{"formula": "HfZrO4", "sg": "Pc", "case": "Ti on Hf's site, net spin 1 μB at charge -1 and 2 μB at charge -2", "xc": "HISS", "remark": "such values missed their lab check", "relaxation energy (charge -1, from the geometry of charge -2) [eV]": 1.08, "Huang Rhys factor (charge -1, from the geometry of charge -2)": 17, "effective phonon energy (charge -1, along the -1/-2 configuration coordinate) [meV]": 57, "relaxation energy (charge -2, from the geometry of charge -1) [eV]": 1.03, "Huang Rhys factor (charge -2, from the geometry of charge -1)": 18, "effective phonon energy (charge -2, along the -1/-2 configuration coordinate) [meV]": 53}
{"formula": "O-deficient, La-doped monoclinic ZrO₂ (P21/c), 12.5% of cation sites holding La and 3.12% of O sites empty for charge neutrality", "case": "clamped to the polar phase's (001) plane at +2% biaxial strain, in its own lowest orientation, one quasi-random Zr28La4O62 cell", "xc": "DFT (LDA)", "remark": "not checked against measurements; the polar phase is strongly distorted", "energy relative to the polar Pca21 film [meV per formula unit]": -18.0}
{"formula": "corundum (Al₂O₃)", "case": "Ca-for-Al substitution complexed with a vacant Al site (Ca_Al–Va_Al), charge -3, spin 1/2, about C1 symmetry, nucleus: Ca with 6 O at 2.07 to 2.35 Å, part of the defect, 2.07 Å from the atom with the most spin", "xc": "DFT-HSE06", "remark": "the isotropic part lacks core polarization", "isotropic ⁴³Ca hyperfine coupling a [MHz]": -16.4, "axial ⁴³Ca hyperfine coupling b (A∥ = a + 2b) [MHz]": -4.10}
{"formula": "the gas-phase ligand exchange MoH2(EtCp)2 + SiH3N(CH3)2 → MoH(N(CH3)2)(EtCp)2 + SiH4", "xc": "ωB97M-V//ωB97X-D3(BJ)", "Eckart tunneling factor at the highest transition state (100 °C)": 1, "Eckart tunneling factor at the highest transition state (200 °C)": 1, "Eckart tunneling factor at the highest transition state (300 °C)": 1, "Eckart tunneling factor at the highest transition state (400 °C)": 1}
{"formula": "wz-GaN with a cation-site Lu concentration of 33.3%", "case": "(0001) film at +2% biaxial strain, one quasi-random Ga32Lu16N48 cell", "xc": "r2SCAN+rVV10", "remark": "not checked against measurements", "lattice constant a [Å]": 3.425, "lattice constant c [Å]": 5.147}
{"formula": "amorphous phase of In-Ga-Zn-O with 1:4:1 cation stoichiometry", "case": "O atom (bonded to 1 In and 2 Ga at 1.85 to 2.21 Å), defect-free, quenched sample 7", "xc": "LAK on r2SCAN geometries", "remark": "such values missed their lab check; a learned potential made the glass", "quadrupole coupling C_Q of ¹⁷O [MHz]": 5.00}
{"formula": "m-ZrO₂", "case": "Cl-for-O substitution complexed with a N-for-O substitution (Cl_O–N_O), charge -1, spin 1/2, on the O site with 4 Zr at a mean 2.21 Å and the O site with 3 Zr at a mean 2.09 Å, about C1 symmetry, nucleus: Zr with 7 O at 2.06 to 2.30 Å, 5.56 Å from the atom with the most spin", "xc": "DFT-HSE06", "remark": "hardly checked against measurements for such a metal; the orbital term is left out, and may be large; the isotropic part lacks core polarization", "axial ⁹¹Zr hyperfine coupling b (A∥ = a + 2b) [MHz]": 0.32}
{"formula": "Si₀.₅Ge₀.₅(100) p(2×2) buckled-dimer surface with 13.1 Br atoms nm⁻² adsorbed on the initially clean surface", "case": "removal of one surface atom as GeBr4(g), 1.23 nm² cell", "xc": "RPBE//r2SCAN+rVV10", "remark": "not checked against measurements; a rebuilt layer, which a real surface needn't reach; an upper bound; one random arrangement of the alloy", "removal energy (at the easiest site found, with any ligands taken from the surface) [eV]": 0.38}
{"formula": "α-cristobalite SiO₂(101) surface with 4.9 single silanol groups per nm²", "case": "surface O atom (bonded to H and Si, and to Ga of the adsorbate; donating an H bond to O; 0.1 Å below the adsorbate-free surface's top heavy atom) beside the adsorbed product of the step O-GaEt2* + NH3 → O-GaEt(NH2)* + C2H6 (earlier: GaEt3 binds at O-H and loses Et as C2H6), coverage 0.61 per nm²", "xc": "r2SCAN ΔSCF on r2SCAN+rVV10 geometries", "remark": "its lab check passed, but had no case like this; the product may have lower forms", "core-level O 1s binding energy (from the vacuum level of the adsorbate-free surface, calibrated to one measured line) [eV]": 539.31, "core-level O 1s binding-energy shift (relative to the substrate's own line) [eV]": 1.34, "initial-state part of the O 1s shift (relative to the substrate's own line) [eV]": 1.27, "final-state (screening) part of the O 1s shift (relative to the substrate's own line) [eV]": 0.07}
{"formula": "O2 adsorbed on GaN(0001), with three Cl for every four top Ga atoms", "case": "coverage 0.95 per nm², intact", "xc": "HSE06-D3//r2SCAN+rVV10", "remark": "not checked against measurements; the slab has an unscreened polarization field", "adsorption energy (negative if bound) [eV]": -0.09}
{"formula": "substitutional Rh atom in the top layer of Ir(100)", "xc": "rev-vdW-DF2", "remark": "this method missed its lab check on pure metals; the real surface reconstructs, unlike this one", "substitution energy (Rh taken from solid Rh, Ir returned to solid Ir) [eV]": -0.30, "segregation energy (from the like site 3.8 Å deep, negative if this site is favored) [eV]": -0.21}
{"formula": "GaP (F-43m) with Si on 1.56% of the P sites (3.9×10²⁰ cm⁻³)", "case": "periodic array of neutral dopants, at the undoped r2SCAN lattice, no spin-orbit coupling", "xc": "TASK on r2SCAN geometries", "remark": "the same calculation in HSE06 missed its lab check", "optical effective mass of the holes [m_e]": 0.464, "unscreened plasma energy [eV]": 1.07}